{"compound": "hydroxylated low-cristobalite SiO2(101) with 4.9 non-geminal silanols per nm²", "system": "etch step F2(g) → F (near the surface, with no covalent bond to it) + F (on the site's own Si), with none of the surface's bonds parted, where F isn't free, but shares its unpaired electron with O, 2.1 Å away (the first reaction of F2 near the Si-O back bond of (*O)3SiF), 1.63 nm² cell", "method": "r2SCAN+rVV10", "F···F separation in the transition state, a bond that is broken [Å]": 1.73, "lower bound on the barrier's imaginary frequency along the reaction coordinate at the transition state [cm^-1]": 403}